Calculated properties

compound	symmetry	system	expt.	theory	remark	result
Mo2ZrCN2	P3m1	-	-	PET-MAD-S 1.6 (machine-learned potential)	-	elastic constant C44 59.33 GPa; Voigt-Reuss-Hill Poisson ratio ν_VRH 0.381; longitudinal sound velocity vl (polycrystalline) 6.563 km/s; polycrystalline shear wave velocity 2.875 km/s; Debye temperature from elastic constants 435.1 K
ordered MgS0.6Te0.4	#119	-	-	r2SCAN	-	atomic volume 27 Å3/atom
In8N5P3	#156	-	-	PET-OMat-S (machine-learned potential)	-	atomic volume 20 Å3/atom
GeSi4	I-4m2	-	-	GFN1-xTB (tight binding)	-	atomic volume 22 Å3/atom
ordered In1.5Ga0.5NAs	#8	+1% biaxial strain in the (010) plane	-	HSE06	-	atomic volume 20 Å3/atom
BaTeI	Immm	-	-	PBEsol+D3	-	electron effective mass m* 0.41 mₑ
L12 Ni3Si	-	+2% uniaxial strain along [110], other dimensions held	unstrained Ni3Si (Pm-3m): band gap 0 eV (metallic, no gap)	HSE06	-	calculated band-gap energy 0.0 eV
WCl6	R-3	at 2 GPa	-	HSE06+D3	-	wavenumber of the lowest-lying optical phonon at the Brillouin zone centre (negative if imaginary) 81.74 cm-1
RuSbTa	#216	-	-	PBEsol	-	calculated band-gap energy 0.6 eV
AuInMg2	#65	-	-	LDA	-	wavenumber of the lowest-lying optical phonon at the Brillouin zone centre (negative if imaginary) -26.25 cm-1
ordered CaSe0.5Te0.5	#160	-	-	r2SCAN	without LO-TO splitting	highest optical phonon frequency at Γ 223 cm-1
TaNiCu	P-6m2	-	-	EAM (force field)	-	atomic volume 13 Å3/atom